DFT results

substitutional W at the Ru site of the Σ5 (210)[001] symmetric tilt grain boundary in CsCl-type RuAl, one solute atom per 1.19 nm²
functional: PBEsol
remark: not checked against measurements
lowest segregation energy, referenced to a substitutional site in bulk RuAl (negative values favour segregation): -1.87 eV